When Co on Ti's site in rutile TiO2 in P42/mnm (net spin 4 μB at charge -1 and 3 μB at charge -2) is calculated with DD-r2SCAN (remark: the spin is unsure; depends on the cell's size; the host also self-traps holes; such values missed their lab check), the Eem^vert (h⁺ capture, initial q = -2) is 0.64 eV and the Franck-Condon photoionization energy for hole release from charge -1 is 2.17 eV.
When the Fe–vacancy pair moving on the Y sublattice in bixbyite Y2O3 (path: the lowest for long-range travel, charge -3) is calculated with DFT-r2SCAN (remark: a rival form or path lies close; the supercell may bias an open shell's anisotropy; not checked against measurements), the lowest eigenvalue of the saddle-point elastic dipole tensor relative to the orientation-averaged ground state (positive for lattice expansion) is -12.2 eV, the ΔP2 (ΔP1 ≤ ΔP2 ≤ ΔP3), principal values of the saddle-point elastic dipole minus the orientation-averaged ground-state dipole, positive = expansive is -3.9 eV and the largest eigenvalue of ΔPij = Pij(saddle) − ⟨Pij(ground state)⟩ averaged over orientations (positive for lattice expansion) is 7.6 eV.
We ran r2SCAN+rVV10 on rescaled rev-vdW-DF2 geometries on H adsorbed on Mo(111) (1.9 hydrogen atoms per square nanometre, energetically most favourable site) (remark: the same calculation in rev-vdW-DF2 missed its lab check on pure metals) and found that its dissociative adsorption energy of gaseous H2 per H atom (negative for exothermic adsorption) is -0.70 eV.
We ran r2SCAN+rVV10 on tetragonal (P42/nmc) ZrO2 with Si on 3.12% of the cation sites and Sn on 3.12% of the cation sites (stress-free, one quasi-random Zr30SiSnO64 cell) and found that its ECN(O) is 3.1 and its average bond distance of O to its bonded neighbors is 2.112 angstrom.
When an O atom (bonded to 3 Ga; 2.50 Å from the defect) (the lower in coupling of 2 such) at an O vacancy holding two H (charge +2; as one H on metal and a hydroxyl; the missing O was bonded to 3 Ga; nearest metals Ga at 1.8 Å, Ga at 2.0 Å, Ga at 2.2 Å, Ga at 3.1 Å and Zn at 3.6 Å) in a-Ga-Zn-O (cation ratio Ga:Zn = 5:1) is calculated with DFT-r2SCAN (remark: such values missed their lab check; a learned potential made the glass), the electric quadrupole coupling constant C_Q of the O-17 nucleus is 2.19 MHz and the quadrupole asymmetry parameter η is 0.48.
We ran DFT-HSE06 on a complex of La incorporated on the Zr sublattice and H at an interstitial site (La_Zr–H_i) in ordered Hf0.5Zr0.5O2 in Pc (polar orthorhombic phase, Hf and Zr in alternate (001) planes, charge -1, spin 1/2, about C1 symmetry, nucleus: H with 1 O at 0.97 Å, 1 Hf at 2.36 Å, 1 Zr at 2.43 Å and 1 La at 2.94 Å, part of the defect, 2.43 Å from the atom with the most spin) (remark: this charge is never the stable one) and found that its smallest-magnitude principal value of the ¹H hyperfine tensor is 2.24 MHz, its median-magnitude eigenvalue of A(¹H) is 2.52 MHz and its ¹H principal hyperfine coupling constant (largest in magnitude) is 9.79 MHz.
When the gas-phase abstraction Mo((CH3)3CN)2(N(CH3)2)2 + OH → Mo(CH3C(CH2)(CH3)N)((CH3)3CN)(N(CH3)2)2 + H2O is calculated with ωB97M-V//ωB97X-D3(BJ) (remark: this method missed its lab check on activation energies), the H(TS) − H(separated reactants) at 298 K on the doublet (S = 1/2) surface is -16.3 kJ/mol.
When C on O's site next to Si on Zr's site in monoclinic ZrO2 in P21/c (charge +1, spin 1/2, on the O site with 4 Zr at a mean 2.21 Å, about C1 symmetry, nucleus: O with 3 Zr at 2.07 to 2.14 Å, 2.74 Å from the atom with the most spin) is calculated with DD-PBE0 on HSE06 geometries (remark: this charge is never the stable one), the isotropic hyperfine parameter a for ¹⁷O is -13.8 MHz, the ¹⁷O anisotropic hfi parameter (A∥ − a)/2 is -3.43 MHz, the electric quadrupole interaction constant eQV_zz/h of O-17 is -1.07 MHz and the site spin magnetisation (Voronoi-cell integration) is 0.024 electrons.
When Eu-substituted m-phase ZrO2 (P21/c) with a Eu cation fraction of 6.25% and a compensating O-vacancy fraction of 1.56% (unstressed, disorder represented by a single Zr30Eu2O63 quasirandom cell) is calculated with DFT (LDA) (remark: not checked against measurements), the min(apc, bpc, cpc) is 5.128 angstrom, the middle pseudocubic lattice parameter is 5.187 angstrom and the max(apc, bpc, cpc) is 5.277 angstrom.
We ran TASK on Ge on Hf's site near the interface of monoclinic HfO2(001) on amorphous SiO2 (0.5 Å into the monoclinic HfO2 from interface 2, at a site bonded to 7 O) (remark: one site in one model; one charge is only metastable; includes a wider rearrangement of the stack; the same calculation in HSE06 missed its lab check) and found that its thermodynamic transition level ε(+1/0) referenced to the valence band maximum of monoclinic HfO2 is -0.04 eV.
When Li diffusing by the vacancy mechanism in Nb2N in P-31m (substituting for Nb, as a complex with a vacant Nb site) is calculated with optB86b-vdW on r2SCAN geometries (remark: not checked against measurements; activation energies built on it missed their lab check), the Em in the (001) plane is 3.03 eV, the upper bound on the migration barrier for three-dimensional diffusion is 3.47 eV and the peak energy of the highest impurity–vacancy exchange step, measured from the most strongly bound impurity–vacancy pair is 1.42 eV.
We ran ωB97M-V//r2SCAN+rVV10 on the reaction Al* + 3 F* + 2 CH3SH(g) → Al vacancy + AlF(SCH3)2(g) + 2 HF(g) at a top Al atom (originally bonded to 6 F) on α-AlF3(01-12) at its sixfold-coordinated site (1.92 nm² slab cell) (remark: r2SCAN+rVV10 missed its lab check on which materials etch) and found that its energy change of the overall reaction per etched atom is 7.04 eV.
We ran RPBE on a single N adatom on Ru(10-10) (remark: the same calculation in r2SCAN+rVV10 missed its lab check on barriers; the slab's magnetism may be an artefact) and found that its minimum activation energy for surface diffusion by hopping is 0.620 eV.
When ZrN in Fm-3m (in shear on (111) along [-1-12], other stresses relaxed) is calculated with DFT-PBEsol (remark: the same calculation in r2SCAN missed its lab check; in r2SCAN an instability sets in before the peak), the theoretical strength in shear τth (first local maximum of the Cauchy stress) is 27.8 GPa.
When an interstitial O2 molecule in amorphous In-Ga oxide (In:Ga = 3:1) (charge -1, as a superoxide ion, with O bonded to In at 2.31 Å, and O bonded to In at 2.32 Å, In at 2.50 Å) is calculated with DFT-r2SCAN (remark: a learned potential made the glass), the O–O bond distance is 1.330 angstrom, the highest local vibrational mode frequency of the defect (harmonic, frozen host) is 1142 cm^-1 and the ⟨q_Bader⟩ of those O atoms is -0.40 e.
When the band of the rock of CH3 bonded to N (mixed with the antisymmetric deformation of CH3 bonded to N; the highest in wavenumber of 3 such; one mode per cell) at the reacting site before the step O-H* + (O)2Hf(C5H5)(NMe2)* → (O)3Hf(C5H5)* + HNMe2 (earlier: HfCp(NMe2)3 binds at O-H and loses NMe2 as HNMe2, then the grafted group loses NMe2 as HNMe2 to another O-H) on amorphous SiO2 surface model (OH coverage = 4.1 nm⁻²) (1.5 nm² per periodic cell) is calculated with DFT-PBEsol (remark: not checked against measurements; one small patch, and a learned potential made the glass), the infrared band strength per cell for out-of-plane polarisation is 0.5 km/mol.
We ran DFT-PBEsol on one Sn adatom on a Si(111) surface whose top Si atoms each carry one CH3 (adsorption only, no surface reaction) (remark: the same calculation in r2SCAN+rVV10 missed its lab check; the program warned about an electronic state) and found that its energy required to remove the adatom from the surface to vacuum as a free atom is 0.36 eV.
When Re on Ru's site in amorphous Ru50Ti50 (mean over sites) is calculated with PBEsol on r2SCAN geometries (remark: the same calculation in r2SCAN missed its lab check; a learned potential made the glass; sites were chosen for an easy hop of the host's atom), the excess activation energy of vacancy-mediated hopping over Ru's own (hop barrier difference less vacancy binding) is 0.02 eV.
When the reaction Mn(NH2)* + Cl* + NH3(g) → Mn(NH2)2* + HCl(g) at a top Mn atom (originally bonded to 5 Cl) on MnCl2(10-14) (1.58 nm² cell) is calculated with rev-vdW-DF2//r2SCAN+rVV10 (remark: not checked against measurements), the ΔE_rxn for the ligand-uptake step is 0.96 eV.
When hydrogen interstitial (H_i) in a-In-Ga-Sn-O with In:Ga:Sn = 4:1:1 (N = 155 atoms, sample 6, EF − E_CBM = 0, with respect to ½H2) is calculated with DD-PBE0 (remark: a learned potential made the glass; the activation energy is too high, to judge by measurements on In-Ga-Zn oxides), the formation energy of the most stable site plus percolation barrier for migration, charge +1 is 0.17 eV.
When InAlP2 (P-4m2) with Ge on 12.5% of the In sites (1.4×10²¹ cm⁻³) (ordered alloy, periodic array of neutral dopants, at the undoped r2SCAN lattice, no spin-orbit coupling) is calculated with TASK on r2SCAN geometries (remark: not checked against measurements), the theoretical first moment of the majority-spin Ge s-derived in-gap band, measured from the VBM is 1.93 eV, the theoretical E − EV at the bottom of the majority-spin Ge s gap level is 1.66 eV, the theoretical majority-spin Ge s gap-level top, E − E_VBM is 2.08 eV, the filling of the majority-spin Ge s level in the gap is 94 % and the percentage of the majority-spin Ge s in-gap level residing on the Ge atom is 29 %.
When the TiC/Zn0.67Mg0.33O/TiC stack in short circuit ((0001)-oriented wurtzite film, C-terminated (111) electrodes) (8 cation planes across the film, ordered cation sublattice with zigzag chains of the minority species, film's in-plane lattice imposed on NaCl-type TiC, no domain walls) is calculated with PBEsol with a finer k-mesh on r2SCAN+rVV10 geometries (remark: the same calculation in r2SCAN+rVV10 missed its lab check; the electrode is strained by up to 6.1%; an electrode reconstructed; an interface reacted; a band edge may be pinned at the Fermi level; includes any change in the interface's bonding), the change in electron Schottky barrier height on polarization reversal (P away from minus toward the electrode) is 1.11 eV.
We ran DFT-HSE06 on Ag on Si's site in beta-Si3N4 in P63/m (charge 0, spin 3/2, about Cs symmetry) and found that its total spin population on the Ag atoms is 0.72 electrons, its total spin population on the N atoms is 2.21 electrons and its total spin population on the Si atoms is 0.07 electrons.
When the V_N–F complex in Nb4N3 in I4/mmm (the lowest of the inequivalent N sites, F coordinated by 6 Nb, vacancy formation included, F supplied by HF releasing H2, removed N to the pure element) is calculated with PBEsol on rescaled r2SCAN geometries (remark: not checked against measurements), the solution energy without ZPE correction is 3.42 eV and the solution energy including r2SCAN zero-point energy is 3.35 eV.
When the recoil ejection of OH from the surface of HBr-modified monoclinic HfO2(-111) (0.8 HBr/nm², starting from the bare surface) (COM kick to OH along the outward normal, 2 O-Hf bonds to slab, group's O at depth 1.11 Å from topmost atom, A_cell = 1.31 nm², T = 0 K) is calculated with r2SCAN+rVV10 on r2SCAN geometries (remark: not checked against measurements), the unrelaxed removal energy of neutral OH (all atoms fixed) is 6.56 eV.
When a complex of a Te vacancy defect and a Te vacancy defect (VTe–VTe) in zinc-blende CdTe (charge 0, atom: Cd with 1 Cd at 2.75 Å and 2 Te at 2.99 Å, part of the defect) is calculated with DFT-r2SCAN, the ground-state Bader charge of Cd is 0.27 e and the shift in the QTAIM atomic charge of Cd from its value in the defect-free crystal is -0.33 e.
When SiH4 adsorbed on Ru/Si-terminated CsCl-type RuSi(110) precovered with 13.4 O per nm² (slab cell with a surface area of 0.97 nm²) is calculated with optB88-vdW//rev-vdW-DF2 (remark: the same calculation in rev-vdW-DF2 missed its lab check on clean surfaces; the surface itself rearranges; the layer rearranges into a lower form than its reference; it may split as it lands; an adsorbed state may be short-lived; may include a further rebuilding of the surface; it binds differently on the clean surface), the ΔE_ads relative to the clean surface (positive = weaker adsorption) is 1.06 eV.
We ran optB88-vdW//rev-vdW-DF2 on the reaction Rh(acac)(cod)* → Rh(cod)* + acac* on Rh(111) precovered with 2.5 CH3 per nm² (1.57 nm² cell, acac: acetylacetonate, cod: 1,5-cyclooctadiene) (remark: the same calculation in rev-vdW-DF2 missed its lab check on clean surfaces' barriers; the layer rearranges into a higher form than its reference, and a lower one may exist; the search may have missed a lower arrangement of the layer; DFT didn't follow the whole path) and found that its reaction barrier measured from the adsorbed reactant is 0.54 eV.
When an F atom (in CHF2; bonded to C; accepting an H bond from O; one of 2 alike) of reacted CF2 (turned into CHF2 (with H from the slab, on O)) on TiN(111) with a complete O monolayer at the would-be N positions and 1/3 ML of H bound to O (adsorbed at an areal density of 1.08/nm²) is calculated with r2SCAN+rVV10 (remark: an idealized termination; other products may be lower), the bond length d(F-C) is 1.36 angstrom, the H-to-acceptor distance in the hydrogen bond received from oxygen is 2.15 angstrom and the vertical position with respect to the top non-H surface atom prior to adsorption is 2.0 angstrom.
We ran ωB97M-V//ωB97X-D3(BJ) on the gas-phase proton-transfer reaction Sn(CH3)2I2 + HI → Sn(CH3)I3 + CH4 and found that its Eckart transmission coefficient for the highest-energy transition state at 100 °C is 2.9, its Eckart transmission coefficient for the highest-energy transition state at 200 °C is 1.8, its Eckart transmission coefficient for the highest-energy transition state at 300 °C is 1.5 and its Eckart transmission coefficient for the highest-energy transition state at 400 °C is 1.3.
When Zr/Ir(111) (single adatom, B step, triangular microfacet) is calculated with transition-state theory on RPBE with r2SCAN+rVV10's prefactor (remark: the same calculation in r2SCAN+rVV10 missed its lab check on barriers), the Γ_hop per path on the terrace at 25 °C is 4.3e+06 s⁻¹, the Γ_hop per path on the terrace at 100 °C is 6.2e+07 s⁻¹, the Γ_hop per path on the terrace at 250 °C is 1.3e+09 s⁻¹ and the Γ_hop per path on the terrace at 400 °C is 7e+09 s⁻¹.
When RhAl in Pm-3m (in tension along [110], other stresses relaxed) is calculated with DFT-r2SCAN (remark: past the first instability in r2SCAN), the ε_trans along [001] at ε_axial = +10% is -1.8 %, the ε_trans along [001] at ε_axial = +12.5% is -2.0 %, the ε_trans along [001] at ε_axial = +15% is -2.1 %, the ε_trans along [001] at ε_axial = +17.5% is -2.2 %, the ε_trans along [001] at ε_axial = +20% is -2.2 % and the ε_trans along [001] at ε_axial = +22.5% is -2.2 %.